| formula | symmetry | method | remark | formation energy [eV/atom] | observed |
|---|---|---|---|---|---|
| La2AlPtGe2 | Pc, monoclinic | BEEF-vdW | - | -0.9 | - |
| Na2Cd2SSe2 | C2/m | PBEsol | - | -0.8 | - |
| ScAu5 | F-43m, cubic | HSE06 | - | -0.3 | - |
| MgAg2Se4 | I4_1/a, tetragonal | PET-OMAD-S (machine-learned potential) | - | -0.3 | - |
| CdAl2Se3Te | P1 | PBEsol | - | -0.7 | - |
| Fe3Se | Cmcm, orthorhombic | LDA | doubtful: it includes the strain energy of another functional's geometry | 0.3 | - |
| AlB2 | P6/mmm | PET-MAD-S 1.6 (machine-learned potential) | - | 0.0 | formation enthalpy -67 kJ/mol (hexagonal) |
| Sc4P3Se | I4/mmm, tetragonal | HSE06 | doubtful: it includes the strain energy of another functional's geometry | -1.8 | - |
| Pt6GaGe | I-42m, tetragonal | LDA | doubtful: it includes the strain energy of another functional's geometry | -0.4 | - |
| NiAgCu3Al2 | Cm, monoclinic | AM05 | doubtful: it includes the strain energy of another functional's geometry | -0.2 | - |
| V2W2C3 | Imm2 | PBEsol | - | -0.3 | - |
| MgZn2S3 | Immm, orthorhombic | r2SCAN | - | -1.0 | - |
| LaH2I | P-3m1, trigonal | rVV10 | - | -1.1 | - |
| Ti3Bi | P6_3/mmc, hexagonal | PBEsol | - | -0.2 | - |
| Hf4GeC3 | Pm-3m, cubic | r2SCAN | - | -0.7 | - |
| CaPtGe | Imm2, orthorhombic | optPBE-vdW | doubtful: it includes the strain energy of another functional's geometry | -0.9 | - |